melt-quenched amorphous InGaZnO₄ (quench rate 3 K/ps), O atom (bonded to 1 In, 1 Ga and 1 Zn at 1.84 to 2.10 Å), quenched structure 1, no defects / r2SCAN with semicore states (remark: such values missed their lab check; a learned potential made the glass; the sign means little, as η is near 1) / electric quadrupole coupling constant C_Q of the O-17 nucleus: -3.87 MHz